Crystal; Space group; System; Functional; Remark; Result
layered hexagonal GaN co-doped with 16.7 cat% Ca and 16.7 cat% Ti, held flat; -; Ga32Ca8Ti8N48 SQS supercell, one configuration, coherent with wurtzite (0001) at 0% biaxial strain; LDA; not checked against measurements; "lattice constant a 3.270 Å; lattice constant c 4.820 Å"
reaction Rh(MeCp)(chd)* → Rh(cyclo[CH2CHCHCHCHCH])(MeCp)* + H* on Rh(211) precovered with 11.2 H per nm²; -; 1.78 nm² cell, chd: 1,3-cyclohexadiene; r2SCAN+rVV10//rev-vdW-DF2; "the same calculation in rev-vdW-DF2 missed its lab check on clean surfaces' barriers; the barrier may be too low, as DFT didn't follow the whole path; DFT didn't follow the whole path; the slab's lower magnetic state isn't used; the clean surface's value is doubtful; it binds differently on the clean surface"; energy of the transition state less that on the clean surface, both relative to the gas 0.76 eV
adsorbate-free hexagonal La2O3(0001); -; "surface O atom (bonded to 3 La, and to Mo of the adsorbate; 0.3 Å above the adsorbate-free surface's top heavy atom) beside intact adsorbed MoO2Cl2, 0.83 nm⁻² coverage"; r2SCAN ΔSCF on r2SCAN+rVV10 geometries; "its lab check passed, but had no case like this; a little less sure, as it converged slowly"; core-level O 1s binding energy (from the vacuum level of the adsorbate-free surface, calibrated to one measured line) 534.91 eV
GaN(10-10), with one NH2 on each top Ga and one H on each top N; -; "Cl atom (bonded to Mo; Cl-Mo 2.56 Å) of intact adsorbed MoO2Cl2, coverage 1.01 per nm²"; HSE06 ΔSCF on r2SCAN+rVV10 geometries; its lab check passed, but had no case like this; core-level Cl 2p3/2 binding energy (from the vacuum level of the adsorbate-free surface, calibrated to one measured line) 202.11 eV
HF2⁻ cleavage of Si-C in SiF3-C2H5(aq), a cluster model of a low-κ film as made or after plasma; -; 3 additional explicit water molecules, 1 M etchant, associative pathway, not the lowest path found; ωB97M-V/C-PCM//B3LYP-D4; this method missed its lab check; Gibbs energy barrier at 25 °C (largest rise from the reactants or any minimum reached first) 129.8 kJ/mol
Y on W's site in amorphous W2N; -; mean over sites; RPBE on r2SCAN geometries; "not checked against measurements; a learned potential made the glass; only 2 sites gave a value; sites were chosen for an easy hop of the host's atom"; binding energy to a neighbouring W vacancy (positive if they attract) 0.92 eV
low quartz (silica); -; C_Si–H_i pair, total spin moment of 0 μB in the +1 charge state and 1 μB in the 0 charge state, with a metastable structure in the +1 charge state; HSE06; "it has rearranged away from the named sites; one charge is never the lowest (negative U); one vibration describes it poorly; such values missed their lab check"; "Huang Rhys factor (charge +1, from the geometry of charge 0) 37; effective phonon energy (charge +1, along the +1/0 configuration coordinate) 70 meV; Huang Rhys factor (charge 0, from the geometry of charge +1) 26; effective phonon energy (charge 0, along the +1/0 configuration coordinate) 74 meV; emission width at 0 K (electron capture at charge +1) 0.56 eV; emission width at 0 K (hole capture at charge 0) 0.86 eV"
amorphous In-Zn-O with In:Zn = 1:1; -; "O atom (bonded to 4 In and 1 Zn; to 3 In and 1 Zn without the defect; 3.89 Å from the defect) at an O vacancy with one H 2.2 Å away (charge -1; as H on metal; the missing O was bonded to 2 In and 1 Zn; the metals nearest to the vacant site are In at 1.6 Å, In at 1.8 Å, Zn at 2.3 Å, In at 3.2 Å and In at 3.3 Å)"; HSE06 on r2SCAN geometries; "such values missed their lab check; a learned potential made the glass; the structure isn't a minimum in HSE06; it may ionize in a larger cell; metals trap two of the electrons, and in HSE06 such forms are almost never as stable as charge +1; the sign means little, as η is near 1"; quadrupole coupling C_Q of ¹⁷O 1.35 MHz
a regular Si-Si bond with added N near the interface of SiO2 on Si(001) (model 3); -; 1.6 Å into the Si from interface 1; r2SCAN; "one site in one model; a metastable level in HSE06; its rebonding leaves an atom further out short of a bond; the same calculation in HSE06 missed its lab check"; transition level above valence band of Si (0/-1) 0.51 eV
3C-gallium phosphide; -; Sn_P defect, lowest-energy configuration for each charge state; HSE06; not checked against measurements; "transition level above the valence band top at a hydrostatic volume change of -1.5% (0/-1) 0.543 eV; transition level above the valence band top at a hydrostatic volume change of +1.5% (0/-1) 0.545 eV; transition level above the valence band top at -2% biaxial strain in the (001) plane in the most favourable orientation (0/-1) 0.523 eV; transition level above the valence band top at +2% biaxial strain in the (001) plane in the most favourable orientation (0/-1) 0.457 eV; transition level above the valence band top at -1% strain under uniaxial stress along [110] in the most favourable orientation (0/-1) 0.522 eV; transition level above the valence band top at +1% strain under uniaxial stress along [110] in the most favourable orientation (0/-1) 0.531 eV"
HZO; Pc; N_O–Ti_Hf pair, C1-symmetry defect of charge +3 at a 3-fold coordinated oxygen site, polar orthorhombic structure with alternating (001) layers of hafnium and zirconium; HSE06 at r2SCAN's lattice; -; mean distance from N to 2 O neighbours (for the defect's N) 1.421 Å
aqueous conversion of [Pb(CH2N5)(OH)(H2O)3] (roughly square pyramidal, singlet, ligand bound by 1 ring N) to [Pb(CH2N5)(OH)(H2O)2] (seesaw, singlet, ligand bound by 1 ring N); -; "balanced by liquid water; ligand, in any protonation state: 5-aminotetrazolate"; LC-ωPBE-D3(BJ)/SMD//B3LYP-D4 with no outer waters; not checked against measurements; standard Gibbs energy change at 25 °C -12.5 kJ/mol